DFT results

H-decorated Al vacancy near the interface of amorphous Al₂O₃ on amorphous InGaZnO₄, at a depth of 1.8 Å in amorphous Al₂O₃ from interface 1 by HISS (remark: one site in one model; the passivant doesn't stay bonded at the defect; its depth differs with its charge; not checked against measurements) -> binding energy (positive if bound) relative to a free H atom (charge 0 before and after) 5.82 eV, binding energy (positive if bound) relative to a free H atom (Fermi level at the VBM of amorphous InGaZnO4) 5.82 eV, binding energy (positive if bound) relative to a free H atom (Fermi level at mid-gap of amorphous InGaZnO4) 5.30 eV
Zn in place of one Al atom 5.7 Å below the Al-terminated NiAl(100) surface by rev-vdW-DF2 (remark: this method missed its lab check on pure metals; the clean slab may be magnetic) -> substitution energy (Zn taken from solid Zn, Al returned to solid Al) 0.77 eV
adsorbate-free rutile-type TiO₂(110), ordered monolayer of the phosphonic acid C11H25O3P (R-PO(OH)2 → RPO3H* + H*, R = undecyl, H* on a surface anion), coverage 5.23 molecules nm⁻², 2 per surface cell by r²SCAN+rVV10 on rev-vdW-DF2 geometries (remark: this kind of calculation missed its lab check; sensitive to the slab's thickness; such changes were mostly too negative; not every molecule is bonded to the surface; protons moved, so the layer isn't quite the equation's product) -> change in work function on coating (the step in the vacuum level, with no band bending) -1.55 eV
amorphous oxide of Ga and Zn in the atomic ratio 5:1, O atom (bonded to 3 Ga and 1 Zn at 1.85 to 2.45 Å), sample 3, generated by quenching, no defect introduced by r2SCAN (remark: such values missed their lab check; a learned potential made the glass) -> quadrupole coupling C_Q of ¹⁷O 3.94 MHz, field-gradient asymmetry η 0.19
β-gallia, magnesium atom occupying a gallium lattice site adjacent to a gallium-site vacancy, Ga sites with 4 O ligands, mean bond length 1.84 Å, and 6 O ligands, mean bond length 2.00 Å, net spin moment 2 μB when the charge is -2 and 1 μB when it is -3, metastable geometry at charge -2 by DD-r²SCAN (remark: the pair isn't bound at some charges; an unsure charge correction; its two charges lie on unlike sites; such values missed their lab check) -> emission width at 0 K (electron capture at charge -2) 0.65 eV
ordered ZnSe₀.₂₅S₀.₇₅ in P-43m, yttrium atom occupying a zinc lattice site, alloy with an ordered atomic arrangement by r2SCAN -> Bader charge of the Y atom (defect charge +1) 1.99 e, Bader charge of the Y atom (defect charge -1) 1.88 e
hydroxylated monoclinic HfO2(-111), with 2.3 terminal OH and 2.3 bridging OH per nm², C atom (in C8H19N2OW; bonded to N and 3 C; one of 2 alike) of the adsorbed product of the step O-W(NtBu)2(NMe2)* + H2O → O-W(NtBu)2(OH)* + HNMe2 (earlier: W(NtBu)2(NMe2)2 binds at O-H and loses NMe2 as HNMe2), coverage 0.76 per nm² by HSE06 ΔSCF on r²SCAN+rVV10 geometries (remark: its lab check passed, but had no case like this; the product may have lower forms) -> core-level C 1s binding energy (from the vacuum level of the adsorbate-free surface, calibrated to one measured line) 291.07 eV
Si₂Cl₆* → SiCl₂SiCl₃* + Cl* on the Si-terminated Mo₅Si₃(110) surface by harmonic transition-state theory on rev-vdW-DF2 (remark: this method missed its lab check on barriers) -> log10 of the forward rate constant in s⁻¹ (200 °C) 9.4, log10 of the forward rate constant in s⁻¹ (300 °C) 9.9, log10 of the forward rate constant in s⁻¹ (400 °C) 10.2, log10 of the backward rate constant in s⁻¹ (300 °C, per site at unit coverages) -7.4, log10 of the reaction probability per collision from the gas (300 °C) -2.8